First-principles data

According to r2SCAN, interstitial H near the interface of SiO2 on Si0.5Ge0.5(001) strained to Si (2.1 Å into the Si0.5Ge0.5 from interface 1, bonded to 2 Si at charge +1, bonded to 1 Si at charge -1) (remark: one site in one model; a metastable level in HSE06; includes a wider rearrangement of the stack; the same calculation in HSE06 missed its lab check) has a trap energy ET − EV for the +1/0 transition, with respect to the Si0.5Ge0.5 valence band of 0.24 eV.
According to TASK, interstitial H near the strained-Si0.5Ge0.5/Si(001) interface (pseudomorphic) (1.4 Å into Si0.5Ge0.5 from interface 1, bonded to 1 Ge + 1 Si at charge +1 and to 1 Si at charge -1) (remark: one site in one model; one charge is only metastable; the same calculation in HSE06 missed its lab check) has a trap energy ET − EV for the 0/-1 transition, with respect to the Si0.5Ge0.5 valence band of -0.10 eV.